Q: What does optPBE-vdW give for 413 MAX phase AlTi<sub>4</sub>N<sub>3</sub> (+3% equibiaxial strain in (10-10))?
A: The energy relative to the unstrained cell is 24.70 meV/atom and the mean in-plane stress, positive in tension is 11.07 GPa.

Q: What does MEAM (force field) give for Co9Cu5 (Amm2) (+3.6% biaxial strain in the (001) plane)?
A: The volume is 11.9 Å³ per atom.

Task: estimate the GGA-PBEsol result for OsSn2 (Fmmm) (on the lattice of FeSn2).
Answer: calculated band gap 0.00 eV

Q: What does PET-OMAD-S (machine-learned potential) give for orthorhombic Mo<sub>13</sub>Cu<sub>3</sub> (Amm2, #38) (+0.75% [100]/[001] shear strain)?
A: The energy relative to the unstrained cell is 0.227 meV/atom and the shear stress is 0.648 GPa.